{"formula": "sulfur solute at the Σ11[1-10](113) symmetrical tilt grain boundary in face-centered cubic iridium", "case": "solute in its most stable interstitial site, area per solute 0.86 nm²", "xc": "r2SCAN meta-GGA", "remark": "this method missed its lab check", "E_seg vs. substitutional solute in bulk Ir (E_seg < 0: segregation favored) [eV]": 0.50}
{"formula": "AlFI2(a) → AlI2(a) + F(a) on NiAl(110)-Al/Ni", "xc": "optB88-vdW//rev-vdW-DF2", "remark": "the same calculation in rev-vdW-DF2 missed its lab check; a bond is so stretched that an adsorbate may be little more than its pieces", "activation energy from the adsorbed reactant [eV]": 0.74}
{"formula": "LaNi2Sn2", "sg": "I4/mmm, tetragonal", "case": "geometry optimized at the r²SCAN level", "xc": "PBEsol + Boltzmann transport with a constant relaxation time", "remark": "the same calculation in r2SCAN missed its lab check on Hall coefficients for a constant mean free path", "initial slope dρ_H/dB of the ordinary Hall resistivity for B ∥ a at 295 K (negative if electron-like) [×10⁻¹⁰ m³/C]": 2.69, "normal Hall coefficient at 295 K in a weak magnetic field parallel to c (negative for n-type conduction) [×10⁻¹⁰ m³/C]": -0.939, "ordinary Hall effect (OHE) coefficient averaged over orientations at 295 K (weak field, negative for electrons) [×10⁻¹⁰ m³/C]": 1.48}
{"formula": "polar orthorhombic (Pca21) ZrO2 with Zn on 3.12% of the cation sites and compensating vacancies on 1.56% of the O sites", "case": "(001) film at 0% biaxial strain, one quasi-random Zr31ZnO63 cell, single domain, axis 1 the long one and 3 along the polarization as counted from fluorite", "xc": "DFT (PBEsol)", "remark": "not checked against measurements", "elastic tensor component C11 [GPa]": 341, "elastic tensor component C22 [GPa]": 358, "elastic tensor component C33 [GPa]": 358, "elastic tensor component C23 [GPa]": 123, "elastic tensor component C13 [GPa]": 108, "elastic tensor component C12 [GPa]": 134}